First-principles data

compound & case & theory & ΔZPE‡ relative to the adsorbed pre-reaction complex [eV] & zero-point energy of the transition state relative to that of the isolated reactants [eV] & ZPE correction to the pre-reaction adsorption energy [eV] & ΔE$_{ZPE}$ of reaction, separated products minus separated reactants [eV] \\
\hline
α-cristobalite SiO$_2$(101) surface with 4.9 single silanol groups/nm² & reaction O-Ta(NMe2)4* + H2O2 → O-Ta(NMe2)3(OOH)* + HNMe2 (co-reactant's ligand exchange; following O-H* + Ta(NMe2)5 → O-Ta(NMe2)4* + HNMe2; the grafted Ta is bonded to one O of the surface), in-plane supercell area of 1.63 nm² & r2SCAN+rVV10 & -0.09 & 0.00 & 0.09 & 0.02 \\